Crystal & System & Method & Remark & BE(Cu 2p3/2) relative to the Fermi edge with single-line experimental calibration [eV] & Cu 2p3/2 binding energy shift relative to the substrate peak [eV] & Cu 2p3/2 XPS shift due to initial-state effects, measured from the substrate's own peak [eV] & Core-hole screening contribution to the Cu 2p3/2 BE shift relative to the substrate signal [eV] \\
\hline
clean (111) surface of copper & surface Cu atom (bonded to 9 Cu, and to O of the adsorbate; 0.1 Å above the adsorbate-free surface's top heavy atom; one of 3 alike) beside intact adsorbed HO2, adsorbate coverage of 1.14 per nm² & r2SCAN ΔSCF on r2SCAN+rVV10 geometries & at best metastable, as a reacted form is lower & 932.42 & -0.38 & -0.28 & -0.10 \\